According to PBEsol on HSE06 geometries, interstitial Ti in monoclinic HfO<sub>2</sub> (charge +1, spin 1/2, about Ci symmetry, nucleus: O with 1 Ti at 2.05 Å and 3 Hf at 2.08 to 2.19 Å, 2.05 Å from the atom with the most spin, mean of 2 alike) has a Fermi contact hyperfine coupling a<sub>iso</sub> of ¹⁷O of 1.40 MHz, a ¹⁷O anisotropic HFCC A<sub>aniso</sub> (A∥ = A<sub>iso</sub> + 2A_aniso) of -1.95 MHz, a ¹⁷O quadrupolar coupling constant C<sub>Q</sub> of 0.68 MHz and a ∫(ρ↑ − ρ↓) dV over the atom's Voronoi cell of 0.021 electrons.
According to PBEsol on HSE06 geometries, an As–B defect pair (As<sub>Si</sub>–B<sub>Si</sub>) in alpha-quartz SiO<sub>2</sub> [#154] (charge -1, spin 1/2, about C1 symmetry, nucleus: O with 1 Si at 1.61 Å and 1 As at 1.76 Å, 1.76 Å from the atom with the most spin) (remark: this charge is never the stable one) has a Fermi contact hyperfine coupling a<sub>iso</sub> of ¹⁷O of -24.6 MHz, a ¹⁷O anisotropic HFCC A<sub>aniso</sub> (A∥ = A<sub>iso</sub> + 2A_aniso) of -5.32 MHz, a ¹⁷O quadrupolar coupling constant C<sub>Q</sub> of -7.35 MHz and a ∫(ρ↑ − ρ↓) dV over the atom's Voronoi cell of 0.031 electrons.
According to PBEsol on HSE06 geometries, Fe on Ga's site in β-Ga2O3 [C2/m] (charge 0, spin 5/2, on the Ga site with 6 O at a mean 2.00 Å, about Cs symmetry, nucleus: O with 3 Ga at 1.86 to 2.07 Å and 1 Fe at 2.05 Å, 2.05 Å from the atom with the most spin) has a Fermi contact hyperfine coupling a<sub>iso</sub> of ¹⁷O of -9.99 MHz, a ¹⁷O anisotropic HFCC A<sub>aniso</sub> (A∥ = A<sub>iso</sub> + 2A_aniso) of -2.99 MHz, a ¹⁷O quadrupolar coupling constant C<sub>Q</sub> of -2.67 MHz and a ∫(ρ↑ − ρ↓) dV over the atom's Voronoi cell of 0.104 electrons.
According to r2SCAN on HSE06 geometries, an O interstitial in monoclinic ZrO<sub>2</sub> (charge +1, spin 1/2, about C1 symmetry, nucleus: O with 3 Zr at 2.07 to 2.15 Å and 1 O at 2.24 Å, 2.24 Å from the atom with the most spin) (remark: this charge is never the stable one; in a test radical the isotropic part was over 25% off the all-electron value) has a Fermi contact hyperfine coupling a<sub>iso</sub> of ¹⁷O of -34.9 MHz and a ¹⁷O anisotropic HFCC A<sub>aniso</sub> (A∥ = A<sub>iso</sub> + 2A_aniso) of -29.8 MHz.
According to DD-PBE0 on HSE06 geometries, C replacing O in periclase (MgO) (charge +2, spin 1, about C2v symmetry, nucleus: O with 6 Mg at 2.09 to 2.16 Å, 2.78 Å from the atom with the most spin, mean of 4 alike) (remark: this charge is never the stable one) has a Fermi contact hyperfine coupling a<sub>iso</sub> of ¹⁷O of -2.83 MHz, a ¹⁷O anisotropic HFCC A<sub>aniso</sub> (A∥ = A<sub>iso</sub> + 2A_aniso) of -2.28 MHz and a ∫(ρ↑ − ρ↓) dV over the atom's Voronoi cell of 0.025 electrons.
At the DD-PBE0 on HSE06 geometries level, Sb on Zn's site in wurtzite ZnO [P63mc] (charge +2, spin 1/2, about C3v symmetry, nucleus: O with 1 Sb at 1.99 Å and 3 Zn at 2.09 Å, 1.99 Å from the atom with the most spin) (remark: this charge is never the stable one) shows a Fermi contact hyperfine coupling a<sub>iso</sub> of ¹⁷O of -113 MHz, a ¹⁷O anisotropic HFCC A<sub>aniso</sub> (A∥ = A<sub>iso</sub> + 2A_aniso) of -20.5 MHz, a ¹⁷O quadrupolar coupling constant C<sub>Q</sub> of -3.91 MHz and a ∫(ρ↑ − ρ↓) dV over the atom's Voronoi cell of 0.122 electrons.
According to r2SCAN on HSE06 geometries, an O–vacancy defect pair (O<sub>C</sub>–v<sub>C</sub>) in 4H-SiC (4H polytype, charge +1, spin 1/2, on the hexagonal site of C and the quasi-cubic site of C, about Cs symmetry, nucleus: O with 3 Si at 1.84 to 1.85 Å, part of the defect, 3.71 Å from the atom with the most spin) (remark: in a test radical the isotropic part was over 25% off the all-electron value) has a Fermi contact hyperfine coupling a<sub>iso</sub> of ¹⁷O of 4.40 MHz and a ¹⁷O anisotropic HFCC A<sub>aniso</sub> (A∥ = A<sub>iso</sub> + 2A_aniso) of 0.32 MHz.
At the PBEsol on HSE06 geometries level, a missing Zr atom in zircon (ZrSiO<sub>4</sub>) (charge +1, spin 1/2, about C1 symmetry, nucleus: O with 1 Si at 1.70 Å and 1 Zr at 2.38 Å, with the most spin) (remark: the state is in doubt) shows a Fermi contact hyperfine coupling a<sub>iso</sub> of ¹⁷O of -18.6 MHz, a ¹⁷O anisotropic HFCC A<sub>aniso</sub> (A∥ = A<sub>iso</sub> + 2A_aniso) of -91.7 MHz, a ¹⁷O quadrupolar coupling constant C<sub>Q</sub> of -9.48 MHz and a ∫(ρ↑ − ρ↓) dV over the atom's Voronoi cell of 0.631 electrons.
At the PBEsol on HSE06 geometries level, a missing O atom in θ-Al<sub>2</sub>O<sub>3</sub> (charge +1, spin 1/2, on the O site with 3 Al at a mean 1.83 Å, about Cs symmetry, nucleus: O with 3 Al at 1.75 to 1.89 Å, 3.18 Å from the atom with the most spin, mean of 2 alike) (remark: this charge is never the stable one) shows a Fermi contact hyperfine coupling a<sub>iso</sub> of ¹⁷O of -10.6 MHz, a ¹⁷O anisotropic HFCC A<sub>aniso</sub> (A∥ = A<sub>iso</sub> + 2A_aniso) of -2.31 MHz, a ¹⁷O quadrupolar coupling constant C<sub>Q</sub> of 2.50 MHz and a ∫(ρ↑ − ρ↓) dV over the atom's Voronoi cell of 0.027 electrons.
According to HSE06, a vacancy of O next to a vacancy of O in HfSiO4 [I41/amd] (charge -1, spin 1/2, about C1 symmetry, nucleus: O with 1 Si at 1.62 Å and 2 Hf at 2.23 to 2.27 Å, 2.27 Å from the atom with the most spin) (remark: this charge is never the stable one) has a Fermi contact hyperfine coupling a<sub>iso</sub> of ¹⁷O of -20.0 MHz, a ¹⁷O anisotropic HFCC A<sub>aniso</sub> (A∥ = A<sub>iso</sub> + 2A_aniso) of -1.59 MHz, a ¹⁷O quadrupolar coupling constant C<sub>Q</sub> of 2.98 MHz, a quadrupolar asymmetry parameter η<sub>Q</sub> of 0.80, a ∫(ρ↑ − ρ↓) dV over the atom's Voronoi cell of 0.024 electrons and a s-orbital spin population in the atom's PAW sphere of 0.002 electrons.
At the r2SCAN on HSE06 geometries level, Cu on Ti's site in anatase TiO2 [I41/amd] (charge +2, spin 5/2, about Cs symmetry, nucleus: O with 3 Ti at 1.91 to 2.01 Å, 3.78 Å from the atom with the most spin, mean of 2 alike) (remark: a lower, rearranged state exists; in a test radical the isotropic part was over 25% off the all-electron value) shows a Fermi contact hyperfine coupling a<sub>iso</sub> of ¹⁷O of -2.37 MHz and a ¹⁷O anisotropic HFCC A<sub>aniso</sub> (A∥ = A<sub>iso</sub> + 2A_aniso) of -1.83 MHz.
At the r2SCAN on HSE06 geometries level, a P–O defect pair (P<sub>Si</sub>–O<sub>i</sub>) in beta-Si<sub>3</sub>N<sub>4</sub> (charge 0, spin 1/2, about Cs symmetry, nucleus: O with 1 P at 1.49 Å, part of the defect, 4.48 Å from the atom with the most spin) (remark: in a test radical the isotropic part was over 25% off the all-electron value) shows a Fermi contact hyperfine coupling a<sub>iso</sub> of ¹⁷O of 0.02 MHz and a ¹⁷O anisotropic HFCC A<sub>aniso</sub> (A∥ = A<sub>iso</sub> + 2A_aniso) of -0.09 MHz.
At the r2SCAN on HSE06 geometries level, a missing O atom in rutile GeO<sub>2</sub> [#136] (charge +1, spin 1/2, about C2v symmetry, nucleus: O with 3 Ge at 1.88 to 1.90 Å, 1.9 Å from the atom with the most spin, mean of 4 alike) (remark: this charge is never the stable one; in a test radical the isotropic part was over 25% off the all-electron value) shows a Fermi contact hyperfine coupling a<sub>iso</sub> of ¹⁷O of -44.9 MHz and a ¹⁷O anisotropic HFCC A<sub>aniso</sub> (A∥ = A<sub>iso</sub> + 2A_aniso) of -5.22 MHz.
At the r2SCAN on HSE06 geometries level, a N–Sn defect pair (N<sub>O</sub>–Sn<sub>Ga</sub>) in InGaZnO<sub>4</sub> [#10] (Ga and Zn ordered in rows, charge +1, spin 1/2, on the O site with 2 Ga and 2 Zn at a mean 2.03 Å, about C1 symmetry, nucleus: O with 2 Ga at 1.88 to 2.23 Å and 2 Zn at 1.95 to 1.99 Å, 2.72 Å from the atom with the most spin) (remark: in a test radical the isotropic part was over 25% off the all-electron value) shows a Fermi contact hyperfine coupling a<sub>iso</sub> of ¹⁷O of -18.7 MHz and a ¹⁷O anisotropic HFCC A<sub>aniso</sub> (A∥ = A<sub>iso</sub> + 2A_aniso) of -9.14 MHz.
At the PBEsol on HSE06 geometries level, Cu replacing Hf in ordered Hf<sub>0.5</sub>Zr<sub>0.5</sub>O<sub>2</sub> [#7] (polar orthorhombic phase, Hf and Zr in alternate (001) planes, charge 0, spin 3/2, about C1 symmetry, nucleus: O with 1 Cu at 1.96 Å and 2 Zr at 2.03 to 2.15 Å, 1.96 Å from the atom with the most spin) (remark: a lower, rearranged state exists) shows a Fermi contact hyperfine coupling a<sub>iso</sub> of ¹⁷O of -15.4 MHz, a ¹⁷O anisotropic HFCC A<sub>aniso</sub> (A∥ = A<sub>iso</sub> + 2A_aniso) of -10.8 MHz, a ¹⁷O quadrupolar coupling constant C<sub>Q</sub> of -4.74 MHz and a ∫(ρ↑ − ρ↓) dV over the atom's Voronoi cell of 0.207 electrons.
According to PBEsol on HSE06 geometries, a vacancy–vacancy defect pair (v<sub>O</sub>–v<sub>O</sub>) in cubic Y<sub>2</sub>O<sub>3</sub> [#206] (charge -1, spin 1/2, about C2 symmetry, nucleus: O with 4 Y at 2.22 to 2.32 Å, 4.58 Å from the atom with the most spin, mean of 2 alike) has a Fermi contact hyperfine coupling a<sub>iso</sub> of ¹⁷O of -2.94 MHz, a ¹⁷O anisotropic HFCC A<sub>aniso</sub> (A∥ = A<sub>iso</sub> + 2A_aniso) of -0.63 MHz, a ¹⁷O quadrupolar coupling constant C<sub>Q</sub> of -0.65 MHz and a ∫(ρ↑ − ρ↓) dV over the atom's Voronoi cell of 0.017 electrons.
According to DD-PBE0 on HSE06 geometries, a vacancy of N next to interstitial H in Si2N2O [Cmc21] (charge +1, spin 1/2, about C1 symmetry, nucleus: O with 2 Si at 1.59 to 1.64 Å, 4.62 Å from the atom with the most spin) (remark: this charge is never the stable one) has a Fermi contact hyperfine coupling a<sub>iso</sub> of ¹⁷O of -16.5 MHz, a ¹⁷O anisotropic HFCC A<sub>aniso</sub> (A∥ = A<sub>iso</sub> + 2A_aniso) of -5.69 MHz, a ¹⁷O quadrupolar coupling constant C<sub>Q</sub> of -5.04 MHz and a ∫(ρ↑ − ρ↓) dV over the atom's Voronoi cell of 0.031 electrons.
At the HSE06 level, interstitial F in bixbyite In<sub>2</sub>O<sub>3</sub> (charge 0, spin 1/2, about C1 symmetry, nucleus: O with 3 In at 2.11 to 2.27 Å and 1 F at 2.26 Å, with the most spin) shows a Fermi contact hyperfine coupling a<sub>iso</sub> of ¹⁷O of -51.2 MHz, a ¹⁷O anisotropic HFCC A<sub>aniso</sub> (A∥ = A<sub>iso</sub> + 2A_aniso) of -130 MHz, a ¹⁷O quadrupolar coupling constant C<sub>Q</sub> of -13.3 MHz, a quadrupolar asymmetry parameter η<sub>Q</sub> of 0.12, a ∫(ρ↑ − ρ↓) dV over the atom's Voronoi cell of 0.859 electrons and a s-orbital spin population in the atom's PAW sphere of 0.013 electrons.